r²SCAN shifted to the HSE06 gap run on KAl3(SO4)2(OH)6 [R-3m] finished: index of refraction at 589 nm for light polarized perpendicular to the c-axis = 1.59, refractive index along the c axis at 589 nm = 1.60